[r2SCAN+rVV10 on rev-vdW-DF2 geometries] bare hexagonal La2O3(0001), ordered monolayer of the carboxylic acid C7H6O2 (R-COOH → RCOO* + H*, R = phenyl, H* on a surface anion), 4.99 molecules per nm², 2 per cell (remark: not checked against measurements; includes a rearrangement of the surface): reaction energy per molecule (from the uncoated surface and the gas, negative if favourable) = -2.48 eV
[TASK] near-interface H_i at the GaN(1-100)/Si3N4 interface, 2.2 Å into GaN off interface 2, relaxed to 1 N bond(s) at charge +1 and to 3 Ga bond(s) at charge -1 (remark: one site in one model; a metastable level in HSE06; its rebonding leaves an atom further out short of a bond; the defect moves or rebonds away from this site; the H stays a proton, with its electrons on the stack's own atoms; the same calculation in HSE06 missed its lab check): transition level above valence band of GaN (+1/0) = 2.92 eV, transition level above valence band of GaN (0/-1) = 2.17 eV
[r2SCAN meta-GGA] a-InGaZnO (In:Ga:Zn = 3:1:1), O atom (bonded to 1 In, 2 Ga and 1 Zn; 2.80 Å from the defect) at an O vacancy (charge 0; the missing O was bonded to 2 In, 1 Ga and 1 Zn; nearest metals Ga at 1.4 Å, In at 2.0 Å, In at 2.2 Å, Zn at 2.6 Å and Ga at 3.2 Å) (remark: such values missed their lab check; a learned potential made the glass; it may ionize in a larger cell): quadrupole coupling C_Q of ¹⁷O = -3.97 MHz, field-gradient asymmetry η = 0.80
[r2SCAN meta-GGA] interstitial-type H defect near the boundary of non-crystalline HfO2 on non-crystalline SiO2, 4.0 Å from interface 1 in a-HfO2, bonded to 1 O for q = +2 and to 3 Hf for q = -1, EF at the VBM of a-HfO2, relative to H2 molecules (remark: one site in one model; not converged with the cell's size; not checked against measurements): formation energy (charge +2) = -1.80 eV
[PBEsol ΔSCF on r2SCAN+rVV10 geometries] bare TiSi2 (001) substrate (C54 phase), surface Ti atom (bonded to 8 Si, and to Cl of the adsorbate; level with the adsorbate-free surface's top heavy atom; one of 2 alike) beside reacted SiMe2Cl2 (split into C2H6ClSi (on Si and Ti) and Cl (on Ti)), θ = 0.64 nm⁻² (remark: its lab check passed, but had no case like this; the thin slab distorts; the surface is metastable, as it has a lower form; its calibration, in a metal, may not carry over; other products may be lower): core-level Ti 2p3/2 binding energy (from the Fermi level, calibrated to one measured line) = 453.94 eV
[r2SCAN+rVV10] SiH(NMe2)3 adsorbed on bare GaAs(110), coverage 0.74 × 10¹⁴ cm⁻², molecular state (remark: this method missed its lab check): adsorption energy (negative if bound) = -1.03 eV
[DFT-LDA] rutile TiO2 with 1 Zn substituting for Ti and 1 Zn interstitial per 16 formula units, lowest-energy configuration found, relaxed to zero stress, space group Cm, parent rutile axes with a ≤ b (remark: not checked against measurements; the rutile cell can't hold a distortion that may lower it): lattice constant a = 4.557 Å, lattice constant b = 4.653 Å, lattice constant c = 2.920 Å, volume per formula unit = 30.96 Å³, largest deviation of a cell angle from 90° = 0.4 degrees
[LAK with a full core hole on r2SCAN geometries] amorphous In-Zn oxide (In:Zn = 5:1), O atom (of a hydroxyl; neighbours In at 2.16 Å (which has 6 O), In at 2.25 Å (5 O); H at 0.981 Å; 0.98 Å from the defect) at interstitial H (charge +1; as a hydroxyl; nearest metals In at 2.6 Å, In at 2.6 Å, In at 2.6 Å, In at 2.8 Å and In at 3.4 Å) (remark: such values missed their lab check; a learned potential made the glass): shift of the onset of the O K-edge absorption (relative to the same atom without the defect) = 2.27 eV, shift of the centroid of the O K-edge absorption (relative to the same atom without the defect) = 1.36 eV
[r2SCAN meta-GGA] cubic molybdenum in Im-3m, substitutional-interstitial Ta-H pair (Ta on the Mo site), 108-site cell, d_pair = 3.62 Å, 1 host neighbor in common, CN(H–Mo) = 4: change in the relaxation volume on pairing = 0.0 Å³, largest displacement of a host atom = 0.08 Å, Bader charge of Ta = 0.61 e, shortest Ta-Mo distance = 2.74 Å, displacement of Ta off the lattice site = 0.00 Å, Bader charge of H = -0.53 e
[HSE06 hybrid DFT] alpha-quartz silicon(IV) oxide in P3_221, S–F complex (SO–FO), charge 0, spin 1/2, about C1 symmetry, nucleus: O with 2 Si at 1.61 to 1.62 Å, 1.62 Å from the atom with the most spin (remark: this charge is never the stable one): principal ¹⁷O hyperfine value (smallest in size) = -54.7 MHz, principal ¹⁷O hyperfine value (middle in size) = -56.2 MHz, principal ¹⁷O hyperfine value (largest in size) = -87.4 MHz, core-polarization part of the isotropic ¹⁷O hyperfine coupling = 7.21 MHz
[ωB97M-V//ωB97X-D3(BJ)] gaseous InCp2, name: bis(cyclopentadienyl)indium (remark: not checked against measurements): adiabatic electron affinity = 2.96 eV
[r2SCAN on r2SCAN+rVV10 geometries] (2×2)-O_fcc/Ir(111) at θ_O = 0.25, surface Ir atom (bonded to 9 Ir, and to O of the adsorbate; 1.2 Å below the adsorbate-free surface's top heavy atom) beside reacted MoOCl4 (split into Cl3MoO (on Ir and O) and Cl (on Ir)), θ = 0.98 nm⁻² (remark: other products may be lower): Bader charge of Ir (ground state) = 0.18 e, Bader charge of Ir (with the core hole, counting its charge) = 0.01 e
[r2SCAN meta-GGA] Ga_As near the Al2O3/cation-terminated In0.5Ga0.5As(001) interface, cation-terminated In0.5Ga0.5As(001)/Al2O3, lower face, interface 2, 7.9 Å inside the In0.5Ga0.5As, 2 Ga + 2 In site coordination (remark: one site in one model; the same calculation in HSE06 missed its lab check): transition level above valence band of In0.5Ga0.5As (0/-1) = 0.19 eV
[r2SCAN on HSE06 geometries] monoclinic HfO2 in P21/c, La on Hf's site next to S on O's site, charge 0, spin 1/2, on the O site with 3 Hf at a mean 2.08 Å, about C1 symmetry, nucleus: O with 3 Hf at 2.06 to 2.24 Å and 1 S at 2.32 Å, 2.32 Å from the atom with the most spin (remark: this charge is never the stable one; in a test radical the isotropic part was over 25% off the all-electron value): isotropic ¹⁷O hyperfine coupling a = -70.0 MHz, axial ¹⁷O hyperfine coupling b (A∥ = a + 2b) = -48.2 MHz
[HSE06 hybrid DFT] an O vacancy near the interface of amorphous SiO2 on β-Ga2O3(-201), 1.7 Å into the β-Ga2O3 from interface 2, at a site bonded to 3 Ga (remark: one site in one model; a metastable level; a nearby site is lower; a lower state of another sort isn't counted; includes a wider rearrangement of the stack; not converged with the cell's size; this method missed its lab check): transition level above valence band of β-Ga2O3 (+2/+1) = 2.99 eV, transition level below conduction band of β-Ga2O3 (+2/+1) = 1.20 eV, transition level above valence band of amorphous SiO2 (+2/+1) = 3.36 eV, transition level below conduction band of amorphous SiO2 (+2/+1) = 4.11 eV
[RPBE//rev-vdW-DF2] Si(CH3)3* dissociation into Si(CH3)2* and CH3* on Co(0001): activation barrier from the adsorbed reactant = 0.61 eV
[RPBE on rescaled rev-vdW-DF2 geometries] subsurface interstitial C under the Al-terminated NiAl(100) surface, 1.5 C atoms/nm², most stable site up to 2.15 Å deep (remark: the same calculation in rev-vdW-DF2 missed its lab check on pure metals; a host atom moved far off its site; metastable, as a structure with a displaced host atom lies lower): energy relative to C on the surface = 2.14 eV
[DD-PBE0 on HSE06 geometries] diamond cubic elemental silicon in Fd-3m, S–S complex (SSi–SSi), charge +1, spin 1/2, about D3d symmetry, nucleus: Si with 4 Si at 2.35 to 2.36 Å, 3.86 Å from the atom with the most spin, mean of 6 alike (remark: probably depends on the cell's size; sensitive to the k-mesh; the isotropic part lacks core polarization): isotropic ²⁹Si hyperfine coupling a = -13.0 MHz, axial ²⁹Si hyperfine coupling b (A∥ = a + 2b) = -0.38 MHz
[RPBE] diffusion of the pair of substitutional Al and a vacancy on Si sites along the (112)[1-10] symmetric tilt grain boundary in C11b MoSi2 (remark: not checked against measurements): segregation energy from the same defect in bulk MoSi2 (negative if bound) = -1.82 eV
[rev-vdW-DF2] Ru(CO)4 on O/Ru(0001) at an O precoverage of 5.9 atoms/nm², periodic surface cell of 1.02 square nanometres (remark: this method missed its lab check on clean surfaces): adsorption energy (negative if bound) = -3.05 eV
[binary-encounter-Bethe (BEB) theory on G0W0 levels//ωB97X-D3(BJ)] gaseous SnCl4(thf), name: tetrachloro(tetrahydrofuran)tin (remark: not checked against measurements): total electron-impact ionization cross section at 100 eV = 28.2 Å², total electron-impact ionization cross section at 200 eV = 22.0 Å², total electron-impact ionization cross section at 500 eV = 12.7 Å², total electron-impact ionization cross section at 1000 eV = 7.64 Å²
[HSE06 hybrid DFT] monoclinic zirconium(IV) oxide, Y–F complex (YZr–FO), most stable geometry for each charge state (remark: not checked against measurements): transition level above valence band (0/-1) = 5.21 eV, pressure coefficient of the transition level's height above the valence band (0/-1) = 11 meV/GPa, pressure coefficient of the transition level's depth below the conduction band (0/-1) = -14 meV/GPa
[ωB97M-V/SMD//B3LYP-D4] the first intermediate in the aqueous cleavage of the Si-O bond of Si(OH)F2-OSiH3 (a cluster model of SiO2) by HF, no further explicit waters, etchant at 1 mol/L, associative path; at this point: adduct: Si-O Wiberg bond order (bond to the leaving group) = 0.76, intrinsic atomic orbital charge on the central Si = 2.07 e, intrinsic atomic orbital charge on the leaving O = -1.02 e
[r2SCAN meta-GGA] amorphous InGaZnO4 of low density (5.24 g/cm³), hydroxyl's O at interstitial H (charge -1; with two electrons trapped on metals) (remark: such values missed their lab check; a learned potential made the glass; some sites may ionize in a larger cell; some sites aren't minima in HSE06; most sites include a lasting rearrangement of the glass; most sites are probably less stable than at charge +1): size of the quadrupole coupling C_Q of ¹⁷O (mean over the 7 sites where it's bonded to 1 In and 1 Zn) = 6.57 MHz, size of the quadrupole coupling C_Q of ¹⁷O (mean over the 4 sites where it's bonded to 1 In and 2 Zn) = 5.97 MHz